hybrid DFT (HSE06) gives MgLaSn (Fmmm, #69) a B_0 of 53 GPa.

PBEsol+DMFT predicts that full-Heusler HfNi2Sn (Fm-3m, #225) has a highest long-lived on-site d-electron moment in the paramagnetic (PM) phase of 0.049 μB, a max. d-shell μ_inst of 0.970 μB and a quasiparticle mass enhancement factor m*/m_b of 1.200.

PET-MAD-S 1.6 (machine-learned potential) gives SrSn2As2(11-20) (R-3m, #166) (t_film = 8.4 Å) a surface energy σ of 0.58 J/m2.

DFT (PBEsol) gives Ag2HgSiSe2Te2 (Aem2, #39) (remark: doubtful: two programs disagree under PBEsol) a refractive index n (λ = 589 nm) of 3.179.

DFT (PBEsol) gives Zn2CuAg12 (Immm, #71) an average DOS within approximately ±0.4 eV of the Fermi level of 0.277 states/eV per atom, a highest zone-center phonon frequency of the computed cell of 178.1 1/cm and a mixing energy relative to CuAg4 and ZnAg4 in the Immm structure of -3.149 meV per atom.

hybrid DFT (HSE06) predicts that V_Sb[0] in HfNi6Sb (P4/mmm, #123) (32-atom supercell) has an average DOS within approximately ±0.4 eV of the Fermi level of 0.359 states/eV per atom.

MACE-MPA-0 (machine-learned potential) predicts that MnReIr8 (P4/m, #83) has a formation energy per atom of -0.10 eV per atom.

BEEF-vdW predicts that Ag_Si in zinc silicate-II (1 out of 8) has a theoretical max. energy gap near E_F of 1.719 eV and a theoretical HOMO-LUMO energy gap ΔE_HL of 0.472 eV. As measured, undoped Zn2SiO4 (willemite, R-3) has a band gap of 5.4 eV.

r2SCAN+rVV10 gives Br_O in cupric oxide (P42/mmc, #131) (1 out of 16) an average DOS within approximately ±0.4 eV of the Fermi level of 0.556 states/eV per atom.

DFT (r2SCAN) predicts that a (001) thin film of Au4Ag3In2 (roughly 8 angstroms thick, using the ordered phase's crystallographic axes) has a vacuum work function of 4.32 eV.

hybrid DFT (HSE06) gives CdZn4Se4Te(100) (I-4m2, #119) (t_film = 8.2 Å) a theoretical lowest direct bandgap of 2.415 eV.

PET-OMat-S (machine-learned potential) gives Os substituting for Fe in MnFePt4Ga2 (P4/mmm) (1 in 4) a substitution energy of 1.54 eV.

MGGAC gives LaY5Al4 (P4/mmm, #123) an average DOS within approximately ±0.2 eV of the Fermi level of 0.540 states/eV per atom.

r2SCAN+SOC gives Ge_Al in NiCu2Al (P4/mmm, #123) (1 out of 8) an average DOS within approximately ±0.4 eV of the Fermi level of 0.418 states/eV per atom.

PBEsol+D3(BJ) gives the (010) surface of BaAg2GeS4 (I222) (10.3 Å film) a CBM depth below vacuum of 4.08 eV.

DFT (r2SCAN) gives BaMgRu2O8 (I-4) a largest local magnetic moment (spin contribution) of 1.055 μB, an average DOS within approximately ±0.4 eV of the Fermi level of 0.356 states/eV per atom and a spin polarization ratio near the Fermi energy of 14.06 %.